Computed values

loss of neutral PH3 from W(CO)2(PH3)⁻ to form W(CO)2⁻ in the gas phase was studied in ωB97M-V//ωB97X-D3(BJ) (remark: not checked against measurements; spin-contaminated), where its D(0 K) equals 1.65 eV.
Within LAK, Li4La3Ge4 [Immm] (r2SCAN structure, axes a < b < c) is found to have a Sharvin conductance per unit area through the (111) plane of 0.240 ×10¹⁵ S/m².
Within DFT-HSE06, interstitial O near the interface of amorphous Al2O3 on amorphous InGa3Zn2O8 (2.9 Å into the amorphous Al2O3 from interface 2, bonded to 2 O at charge +2, bonded to 3 Al at charge -2) (remark: one site in one model; one charge is only metastable; the glass itself may hold the carrier; this method missed its lab check) is found to have a Fermi level above the amorphous InGa3Zn2O8 VBM at which charge states +2 and +1 have equal formation energy of 0.28 eV, a trap depth below the conduction band of amorphous InGa3Zn2O8, +2/+1 transition of 2.58 eV, a Fermi level above the amorphous Al2O3 VBM at which charge states +2 and +1 have equal formation energy of -0.04 eV and a trap depth below the conduction band of amorphous Al2O3, +2/+1 transition of 5.48 eV.
A Bi dopant on a S site (Bi_S) in molybdenite (molybdenum disulfide) [P63/mmc, No. 194] was studied in DD-RSH-CAM (remark: this method missed its lab check on levels), where its photoluminescence linewidth at 300 K for recombination of a conduction-band electron with the defect in charge state 0 equals 0.16 eV.